Computed values

compound & functional & remark & lg(k_fwd/s⁻¹) at 200 °C & lg(k_fwd/s⁻¹) at 300 °C & lg(k_fwd/s⁻¹) at 400 °C \\
\hline
reaction Sc(CH3CH(CH2)CH3)Cp2* → ScCp2* + CH3CH(CH2)CH3* on Al/Sc-terminated Al3Sc(111) & harmonic transition-state theory on RPBE//rev-vdW-DF2 & a pose with a barely broken bond is lower & 12.1 & 12.4 & 12.6 \\